Q: What does PBEsol give for B4N3P (space group Pmm2) (+3.6% uniaxial strain along [010])?
A: The a is 2.708 Å, the unit cell dimension b is 5.707 Å, the cell parameter along the c axis is 3.808 Å, the density is 3.280 g/cm^3, the mean nearest-neighbour distance is 1.643 Å and the smallest first-neighbour distance of nitrogen is 1.584 Å.

Task: estimate the rVV10 result for IrOsS4 (space group P2/m) (at p = 1 GPa).
Answer: a 4.970 Å, unit cell dimension b 3.520 Å, cell parameter along the c axis 6.186 Å, density 7.837 g/cm^3, mean nearest-neighbour distance 2.396 Å and smallest first-neighbour distance of osmium 2.390 Å